First-principles data

monoclinic In6GaAs3Sb4 (Cm)
functional: BEEF-vdW
remark: doubtful: it includes the strain energy of another functional's geometry
formation energy: -0.13 eV per atom

CaPdGa2Ge (I4mm), neutral B interstitial, 25-atom cell
functional: DFT-HSE06
density of states within about 0.4 eV of the Fermi level: 0.196 states/eV per atom

monoclinic Ba3Pd7In2(100) surface (C2/m), film 4.7 angstroms in thickness
functional: DFT-HSE06
density of states within about 0.2 eV of the Fermi level: 0.383 states/eV per atom

triclinic ordered Hg0.25Zn0.75Se0.625S0.125Te0.25 (P1), dopants on mutually distant sites
functional: SCAN0
calculated widest gap near the Fermi level: 1.926 eV
calculated gap between filled and empty levels: 1.926 eV

monoclinic ordered Sn0.25Ge0.625Si0.125 (Cm), neutral V_Si, 32-atom cell, μ_i = μ_i(pure element)
functional: DFT-r2SCAN
formation energy: 1.63 eV

W5CrN6 (P3m1), neutral W-on-Cr antisite, 48-atom cell
functional: PBEsol+DMFT
largest lasting moment of a d shell in the paramagnet: 1.771 μB
largest instantaneous moment of a d shell: 2.434 μB

Y3Pd4Ga4 (C2/m), Pb substituting for Ga, 1 in 12
functional: DFT-PBEsol
density of states within about 0.4 eV of the Fermi level: 0.555 states/eV per atom

hexagonal ordered Mo0.5W0.5S2 (P-6m2)
functional: r2SCAN+D3(BJ)
volume: 17.9 Å³ per atom

LaRh6Se8 (R-3), P substituting for Se (3-fold site), 1 in 16
functional: DFT-r2SCAN
substitution energy: 0.10 eV

monoclinic CuSn2As3(010) surface (Cc), film 18.7 angstroms in thickness
functional: DFT (LDA)
remark: doubtful: it includes the strain energy of another functional's geometry
surface energy: 0.74 J/m²

alpha-MoB2
functional: DFT-PBEsol
density of states within about 0.4 eV of the Fermi level: 0.481 states/eV per atom

monoclinic Ta5Pt(100) surface (C2/m), film 14.4 angstroms in thickness
functional: HISS
density of states within about 0.2 eV of the Fermi level: 0.611 states/eV per atom